Computed values

| formula | space group | functional | result |
|---|---|---|---|
| NiPt | P2 | r2SCAN | number of electrons in occupied 3d states per Ni atom 8.7; normalized first moment of the occupied Ni 3d projected density of states about E_F -2.17 eV; number of electrons in occupied 5d states per Pt atom 9.0; normalized first moment of the occupied Pt 5d projected density of states about E_F -3.76 eV |
| rhombohedral Zr4NdPr3O14 | R-3m, #166 | r2SCAN | number of electrons in occupied 2p states per O atom 4.9; VBM-referenced center of mass of the occupied O 2p partial DOS -1.72 eV |
| tetragonal In3Pt4YSr2 | P-4m2, #115 | r2SCAN | number of electrons in occupied 5p states per In atom 2.3; normalized first moment of the occupied In 5p projected density of states about E_F -2.84 eV |
| K3AgPu2O9 | P-3m1 | r2SCAN+U | number of electrons in occupied 5f states per Pu atom 4.7; VBM-referenced center of mass of the occupied Pu 5f partial DOS -2.56 eV; number of electrons in occupied 2p states per O atom 4.6; VBM-referenced center of mass of the occupied O 2p partial DOS -2.76 eV |
| tetragonal GaLa2CaN | P4/mmm, #123 | r2SCAN+rVV10 | number of electrons in occupied 5d states per La atom 1.9; normalized first moment of the occupied La 5d projected density of states about E_F -1.72 eV; number of electrons in occupied 4f states per La atom 0.2; normalized first moment of the occupied La 4f projected density of states about E_F -1.77 eV; number of electrons in occupied 4s states per Ga atom 1.3; normalized first moment of the occupied Ga 4s projected density of states about E_F -5.36 eV |
| LaCo2Sn2 | C2/m | r2SCAN | number of electrons in occupied 5d states per La atom 2.2; normalized first moment of the occupied La 5d projected density of states about E_F -2.30 eV; number of electrons in occupied 4f states per La atom 0.2; normalized first moment of the occupied La 4f projected density of states about E_F -1.42 eV; number of electrons in occupied 3d states per Co atom 7.8; normalized first moment of the occupied Co 3d projected density of states about E_F -2.01 eV |
| tetragonal Ca2Ga2SiO8H2 | I-42m, #121 | r2SCAN | number of electrons in occupied 4s states per Ga atom 0.5; VBM-referenced center of mass of the occupied Ga 4s partial DOS -5.71 eV; number of electrons in occupied 4p states per Ga atom 0.8; VBM-referenced center of mass of the occupied Ga 4p partial DOS -3.30 eV; number of electrons in occupied 1s states per H atom 0.3; VBM-referenced center of mass of the occupied H 1s partial DOS -4.25 eV |
| tetragonal NbTl2CsS4 | I-42m, #121 | r2SCAN+rVV10 | number of electrons in occupied 3p states per S atom 4.6; VBM-referenced center of mass of the occupied S 3p partial DOS -1.51 eV |
| tetragonal IrCo | I4_1/amd, #141 | r2SCAN | number of electrons in occupied 3d states per Co atom 7.7; normalized first moment of the occupied Co 3d projected density of states about E_F -2.64 eV; number of electrons in occupied 5d states per Ir atom 7.9; normalized first moment of the occupied Ir 5d projected density of states about E_F -3.83 eV |
| hexagonal Zn3CuNi2Sc3 | P-62m, #189 | r2SCAN | number of electrons in occupied 3d states per Sc atom 2.1; normalized first moment of the occupied Sc 3d projected density of states about E_F -1.91 eV; number of electrons in occupied 3d states per Ni atom 8.9; normalized first moment of the occupied Ni 3d projected density of states about E_F -1.99 eV; number of electrons in occupied 3d states per Cu atom 9.8; normalized first moment of the occupied Cu 3d projected density of states about E_F -3.39 eV |
| BaSrRh4Sn2 | P-6m2 | r2SCAN | number of electrons in occupied 5p states per Sn atom 2.9; normalized first moment of the occupied Sn 5p projected density of states about E_F -2.92 eV |
| orthorhombic ordered Hf0.5Ti0.5Ge2 | Amm2, #38 | r2SCAN | number of electrons in occupied 4p states per Ge atom 2.8; normalized first moment of the occupied Ge 4p projected density of states about E_F -4.21 eV |
| orthorhombic Pt3Fe2Ti | Pmmm, #47 | r2SCAN | number of electrons in occupied 3d states per Ti atom 2.8; normalized first moment of the occupied Ti 3d projected density of states about E_F -2.52 eV; number of electrons in occupied 3d states per Fe atom 6.6; normalized first moment of the occupied Fe 3d projected density of states about E_F -3.23 eV; number of electrons in occupied 5d states per Pt atom 9.0; normalized first moment of the occupied Pt 5d projected density of states about E_F -4.03 eV |
| rhombohedral MgVC2O6 | R-3, #148 | r2SCAN+U | number of electrons in occupied 3d states per V atom 3.5; VBM-referenced center of mass of the occupied V 3d partial DOS -0.73 eV; number of electrons in occupied 2p states per C atom 1.4; VBM-referenced center of mass of the occupied C 2p partial DOS -8.84 eV; number of electrons in occupied 2p states per O atom 4.9; VBM-referenced center of mass of the occupied O 2p partial DOS -6.03 eV |
| La2CuSn2 | C2/m | r2SCAN | number of electrons in occupied 5d states per La atom 2.2; normalized first moment of the occupied La 5d projected density of states about E_F -2.02 eV; number of electrons in occupied 4f states per La atom 0.1; normalized first moment of the occupied La 4f projected density of states about E_F -1.54 eV; number of electrons in occupied 3d states per Cu atom 9.7; normalized first moment of the occupied Cu 3d projected density of states about E_F -3.18 eV |
| triclinic C18H20N4O8 | P-1, #2 | r2SCAN+rVV10 | number of electrons in occupied 2p states per C atom 2.6; VBM-referenced center of mass of the occupied C 2p partial DOS -5.37 eV; number of electrons in occupied 1s states per H atom 0.6; VBM-referenced center of mass of the occupied H 1s partial DOS -6.71 eV; number of electrons in occupied 2p states per O atom 4.7; VBM-referenced center of mass of the occupied O 2p partial DOS -3.52 eV |